r2SCAN meta-GGA run on tetragonal Mg6PdIn3 intermetallic (P4/mmm, No. 123) finished: enthalpy of formation = -0.23 eV atom⁻¹